Computed values

KAg3ZrSe4 (space group P-43m, no. 215) (ε = +1.6% along [110], all other strain components zero) was studied in TASK, where its computed band gap equals 2.48 eV.
Within SevenNet-l3i5+D3(BJ) (machine-learned potential), LaSeO3F (space group P-1, no. 2) is found to have a formation energy of -2.43 eV per atom.